Simulation summary

- gaseous Al(SiMe3)Cl, name: chloro(trimethylsilyl)aluminium: ωB97M-V//ωB97X-D3(BJ) (remark: not checked against measurements; unsure, as CCSD(T) disagrees) first adiabatic ionization energy (cation relaxes to a rearranged structure) 5.63 eV
- pristine freestanding hexagonal SiO2 bilayer with one NO molecule on it, at the transition state for passing through: rev-vdW-DF2 on r2SCAN+rVV10 geometries total spin magnetic moment 1 μ_B
- acidic Ge–N hydrolysis of Ge(OH)3-NH2 (oxidized Ge nitride surface cluster) with H3O⁺(aq), 3 further explicit waters, etchant at 1 mol/L, associative path: LC-ωPBE-D3(BJ)/SMD//B3LYP-D4 (remark: this method missed its lab check; in ωB97M-V/SMD it lies below a neighboring minimum, so is no barrier from that side) Gibbs free energy of the second transition state (H transfer) relative to the separated reactants at 25 °C -10.7 kJ mol⁻¹
- C2H6_ad → 2 CH3_ad on Co/Si-terminated CoSi(100): harmonic transition-state theory on r2SCAN+rVV10//rev-vdW-DF2 (remark: the same calculation in rev-vdW-DF2 missed its lab check on barriers; the slab's lower magnetic state isn't used) base-10 logarithm of the forward reaction rate constant in s⁻¹ at 200 °C -12.2, base-10 logarithm of the forward reaction rate constant in s⁻¹ at 300 °C -7.9, base-10 logarithm of the forward reaction rate constant in s⁻¹ at 400 °C -4.9, log10(k_rev/s⁻¹) at 300 °C, per site at unit coverages -9.0, log₁₀ of the surface reaction probability per collision from the gas phase at 300 °C -18.9
- imidazole adsorbed on bare Ru(0001), coverage 0.99 per nm², intact: r2SCAN+rVV10 (remark: this method missed its lab check) E_ad (negative values indicate attraction to the surface) -2.03 eV
- zinc-blende GeSi (F-43m), B on Si's site, ordered model, charge -1, no free-carrier scattering: HSE06 (partly with r2SCAN force constants) + T-matrix and Boltzmann transport (remark: the same calculation in r2SCAN missed its lab check on dopants that give free carriers; the real, disordered material conducts heat much less well) lattice thermal conductivity at 300 K for a defect concentration of 1 × 10¹⁷ cm⁻³ 133 W/mK, phononic thermal conductivity at 300 K with 1 × 10¹⁸ defects per cubic centimeter 132 W/mK, lattice thermal conductivity (LTC) with 1 × 10^19 defects/cm^3 at T = 300 K 128 W/mK, lattice thermal conductivity at 300 K for a defect concentration of 1 × 10²⁰ cm⁻³ 105 W/mK, lattice part of the thermal conductivity at 300 K with 1 × 10²¹ defects per cm³ 59.1 W/mK
- amorphous In-Ga-Zn oxide (In:Ga:Zn = 1:4:1), Ga atom (bonded to 4 O and 1 H; to 4 O without the defect; 2.19 Å from the defect) at interstitial H (charge -1; as H on metal; nearest metals Ga at 1.6 Å, Ga at 2.2 Å, Ga at 3.2 Å, Ga at 3.3 Å and In at 3.4 Å): HSE06 on r2SCAN geometries (remark: such values missed their lab check; a learned potential made the glass; usually not the lowest form at this charge; includes a lasting rearrangement of the glass) quadrupole interaction constant C_Q of the ⁷¹Ga nucleus -22.2 MHz
- amorphous InGaZnO4 of low density (4.75 g/cm³), O atom (bonded to 1 Ga and 2 Zn; 2.66 Å from the defect) at an O vacancy holding two H (charge 0; as two H on metals; the missing O was bonded to 1 In and 3 Zn; nearest metals Zn at 1.9 Å, In at 2.0 Å, Zn at 2.1 Å, Zn at 2.9 Å and Zn at 3.1 Å): LAK on r2SCAN geometries (remark: such values missed their lab check; a learned potential made the glass) nuclear quadrupole coupling constant C_Q of ¹⁷O 4.78 MHz
- L21 AlScNi2: PBEsol (remark: not checked against measurements) resistivity–mean free path product, constant-λ approximation 8.87 ×10⁻¹⁶ Ω m²
- SiCl2N(C(CH3)(NCH3))(CH3) on Ni/Si-terminated NiSi(111): rev-vdW-DF2 net charge of the adsorbed species by Bader analysis -1.49 e, work function shift on adsorption at 1 adsorbate per 1.16 nm² -0.39 eV, largest harmonic frequency of the adsorbed species 3040 cm⁻¹
- bare m-HfO2(-111) surface, ordered monolayer of the carboxylic acid C12H24O2 (R-COOH → RCOO* + H*, R = undecyl, H* on a surface anion), 4.58 molecules per nm², 2 per cell: BEEF-vdW on rev-vdW-DF2 geometries (remark: not checked against measurements) SAM formation energy per molecule vs the unfunctionalized surface and gas-phase precursor (negative if exothermic) -2.14 eV
- aluminium (Fm-3m), r2SCAN structure: HSE06 + Boltzmann transport with a constant mean free path (remark: not checked against measurements) orbital MR (B ⊥ I, Bλ = 100 T nm, three-axis average) 0.89 %, orbital MR (B ⊥ I, Bλ = 1000 T nm, three-axis average) 21 %, three-axis-averaged longitudinal orbital magnetoresistance at Bλ = 100 T·nm 0.49 %, three-axis-averaged longitudinal orbital magnetoresistance at Bλ = 1000 T·nm 9.2 %
- wurtzite gallium mononitride, tungsten interstitial defect, in its lowest form at each charge: r2SCAN (remark: not checked against measurements) minimum principal component of the elastic dipole tensor, charge state +2, Fermi level at the valence band maximum (positive for expansion) 22.0 eV, middle principal elastic dipole moment at charge +2, Fermi level at VBM (sign convention: positive expands the crystal) 26.8 eV, P_1 in the +2 charge state for E_F = E_v (elastic dipole principal values ordered P_1 ≥ P_2 ≥ P_3, positive for dilatation of the crystal) 38.0 eV
- single Ti atom on free-standing monolayer 1H-MoSe2 with one Se of the top layer substituted by O: HSE06+rVV10 on r2SCAN+rVV10 geometries (remark: the same calculation in r2SCAN+rVV10 missed its lab check) binding strength at the deepest site, measured from the isolated atom (positive if bound) 3.32 eV, energy at the top of the pass-through barrier, relative to the atom far from the sheet -1.73 eV, ΔE at the most stable site, relative to an adatom on the defect-free sheet -1.46 eV, energy of the penetration transition state referenced to the adatom on the pristine sheet 0.13 eV
- aqueous-phase silicon–oxygen bond scission by HF in silicon oxynitride modeled as the Si(NHSiH3)2(OH)-OSiH3 cluster, 3 further explicit waters, etchant at 1 mol/L, associative path: r2SCAN-D4/SMD//B3LYP-D4 (remark: this method missed its lab check) activation free energy at 25 °C (largest rise from the reactants or any earlier minimum) 50.3 kJ mol⁻¹, lg(k/s⁻¹) per bond from Eyring theory at 25 °C and c(etchant) = 1 mol/L 4.0
- the reaction SiH2I2* → SiHI2* + H* on Ni-terminated δ-Ni2Si(100) (axes b < a < c): rev-vdW-DF2 (remark: it probably has a faster way to split) transition-state Si–H bond length for the bond being broken 1.87 angstrom, magnitude of the imaginary frequency at the transition state in the rigid-slab approximation 13 cm⁻¹, transition-state net Bader charge of the adsorbate 0.00 e, ZPE correction to the forward barrier -0.06 eV